Simulation summary

r²SCAN run on low-density a-InGaZnO₄ (ρ = 5.53 g/cm³), O atom (bonded to 1 In, 2 Ga and 1 Zn at 1.92 to 2.28 Å), defect-free, melt-quenched sample 2 (remark: such values missed their lab check; a learned potential made the glass) finished: ¹⁷O quadrupolar coupling constant C_Q = 2.05 MHz, η_Q = 0.72